{"formula": "trigonal Ti₃CuAl₂", "sg": "P3m1, No. 156", "xc": "EAM (force field)", "bulk modulus [GPa]": 81}
{"formula": "Ga2B2P3Sb", "sg": "R3m", "xc": "PET-MAD-S 1.6 (machine-learned potential)", "bulk modulus [GPa]": 102}
{"formula": "orthorhombic LaPd₄Zn", "sg": "Cmmm, No. 65", "xc": "PET-OMat-S (machine-learned potential)", "bulk modulus [GPa]": 115}
{"formula": "tetragonal IrCu", "sg": "I4₁/amd, No. 141", "xc": "PBEsol", "bulk modulus [GPa]": 271}